DFT results

crystal  system  method  remark  solute segregation energy, referenced to a substitutional site in bulk Ru (negative values favour segregation) [eV]
germanium impurity at the (11-24)[1-100] symmetric tilt boundary in hexagonal close-packed ruthenium  one solute per 0.65 nm² of GB, occupying the most loosely packed Ru site  r²SCAN  this method missed its lab check  -0.52